Simulation summary

Task: estimate the ωB97M-V//ωB97X-D3(BJ) result for gaseous CoFCl2 (name: dichlorofluorocobalt).
Answer: cation relaxation energy (E_rearranged − E_neutral geometry) -1.06 eV and anion relaxation energy (E_relaxed − E_neutral geometry) -0.39 eV

Q: What does ωB97M-V//ωB97X-D3(BJ) give for gaseous AsF5 (name: arsenic pentafluoride)?
A: The ΔE for relaxation of the cation from the neutral geometry to a weakly bound fragment complex is -1.71 eV and the anion relaxation energy (E_relaxed − E_neutral geometry) is -1.97 eV.

Q: What does ωB97M-V//ωB97X-D3(BJ) give for gaseous SiH(NEt2)2 (name: bis(diethylamido)hydridosilicon)?
A: The energy of the optimised cation relative to the vertically ionised molecule is -1.42 eV and the anion relaxation energy (E_relaxed − E_neutral geometry) is -0.77 eV.

Q: What does ωB97M-V//ωB97X-D3(BJ) give for gaseous BeO (name: beryllium monoxide)?
A: The energy of the optimised cation relative to the vertically ionised molecule is -0.20 eV and the anion relaxation energy (E_relaxed − E_neutral geometry) is -0.03 eV.

Q: What does ωB97M-V//ωB97X-D3(BJ) give for gaseous HfCp2Br (name: bromobis(cyclopentadienyl)hafnium)?
A: The energy of the optimised cation relative to the vertically ionised molecule is -0.06 eV and the anion relaxation energy (E_relaxed − E_neutral geometry) is -0.12 eV.

Q: What does ωB97M-V//ωB97X-D3(BJ) give for gaseous GeMe3(Me-amd) (name: (N,N'-dimethylacetamidinato)trimethylgermane)?
A: The energy of the optimised cation relative to the vertically ionised molecule is -0.33 eV.

Q: What does ωB97M-V//ωB97X-D3(BJ) give for gaseous GaH(OMe)2 (name: hydridodimethoxogallium)?
A: The cation relaxation energy (E_rearranged − E_neutral geometry) is -1.16 eV.

Task: estimate the ωB97M-V//ωB97X-D3(BJ) result for gaseous FeCl(CO)3 (name: tricarbonylchloroiron) (remark: a ground state's spin is unsure).
Answer: energy of the optimised cation relative to the vertically ionised molecule -0.95 eV

Task: estimate the ωB97M-V//ωB97X-D3(BJ) result for gaseous GaBr3(py) (name: tribromo(pyridine)gallium).
Answer: energy of the optimised cation relative to the vertically ionised molecule -0.83 eV and anion relaxation energy (E_relaxed − E_neutral geometry) -0.39 eV

Task: estimate the ωB97M-V//ωB97X-D3(BJ) result for gaseous ZrH (name: zirconium monohydride) (remark: a ground state's spin is unsure).
Answer: energy of the optimised cation relative to the vertically ionised molecule -0.02 eV and anion relaxation energy (E_relaxed − E_neutral geometry) -0.01 eV

Task: estimate the ωB97M-V//ωB97X-D3(BJ) result for gaseous IF (name: iodine monofluoride).
Answer: energy of the optimised cation relative to the vertically ionised molecule -0.07 eV and anion relaxation energy (E_relaxed − E_neutral geometry) -0.91 eV

Task: estimate the ωB97M-V//ωB97X-D3(BJ) result for gaseous ZrOF (name: fluorooxozirconium).
Answer: energy of the optimised cation relative to the vertically ionised molecule -0.11 eV and anion relaxation energy (E_relaxed − E_neutral geometry) -0.03 eV